{"compound": "ZnTe", "space_group": "F-43m", "system": "Pb on Zn's site", "method": "HSE06", "nearest-neighbour Pb–Te distance, charge state +2 [Å]": 2.84, "displacement of Pb from the lattice site in charge state +2 [Å]": 0.12, "nearest-neighbour Pb–Te distance, charge state +1 [Å]": 2.92, "displacement of Pb from the lattice site in charge state +1 [Å]": 0.09, "nearest-neighbour Pb–Te distance, charge state 0 [Å]": 2.97, "displacement of Pb from the lattice site in charge state 0 [Å]": 0.35}